First-principles data

Calculations on Cs<sub>3</sub>NaSe<sub>2</sub> (space group Ibam, orthorhombic) with r²SCAN+rVV10 yield a theoretical smallest direct gap of 2.34 eV.
With HSE06, we obtain for C13H11NO3S (space group P-1) a theoretical smallest direct gap of 4.57 eV and a theoretical SOC-corrected band gap of 4.53 eV.
With GW (G0W0 from r²SCAN), we obtain for Sr2NF (space group Fd-3m) a theoretical smallest direct gap of 2.85 eV, a spectral weight of the quasiparticle peak at the VBM of 0.73, a quasi-particle pole strength at the conduction band bottom of 0.82, a theoretical SOC-corrected band gap of 2.83 eV and a theoretical minimum vertical band gap in the presence of SOC of 2.84 eV.
With HSE06, we obtain for SrNiReO6 (space group C2) a theoretical smallest direct gap of 2.79 eV and a theoretical SOC-corrected band gap of 2.61 eV.
With HSE06, we obtain for C<sub>10</sub>H<sub>7</sub>Br<sub>3</sub>N<sub>2</sub>O (space group P-1, triclinic) a theoretical smallest direct gap of 3.04 eV and a theoretical SOC-corrected band gap of 3.01 eV.
Calculations on C<sub>32</sub>H<sub>20</sub>N<sub>4</sub> (space group P-1, triclinic) with r²SCAN+rVV10 yield a theoretical smallest direct gap of 1.94 eV.
With HSE06, we obtain for BaAgBr3 (space group C2/m) a theoretical smallest direct gap of 4.07 eV and a theoretical SOC-corrected band gap of 4.03 eV.
Calculations on CsFeUN<sub>3</sub> (space group P2<sub>1</sub>/m, monoclinic) with r²SCAN yield a theoretical smallest direct gap of 0.36 eV and a theoretical SOC-corrected band gap of 0.26 eV.
Calculations on KTmS<sub>2</sub> (space group R-3m, rhombohedral) with r²SCAN (remark: 4f levels left out) yield a theoretical smallest direct gap of 3.55 eV.
With HSE06, we obtain for Cs<sub>2</sub>CaPuCl<sub>6</sub> (space group Fm-3m, cubic) a theoretical smallest direct gap of 1.55 eV.
With HSE06, we obtain for CaAl<sub>4</sub>S<sub>7</sub> (space group Pmn2<sub>1</sub>, orthorhombic) a theoretical smallest direct gap of 4.53 eV and a theoretical SOC-corrected band gap of 4.51 eV.
With HSE06, we obtain for Li<sub>6</sub>Ac<sub>2</sub>O<sub>5</sub>(O<sub>2</sub>) (space group P-1, triclinic) a theoretical smallest direct gap of 5.26 eV, a theoretical SOC-corrected band gap of 5.02 eV and a theoretical minimum vertical band gap in the presence of SOC of 5.20 eV.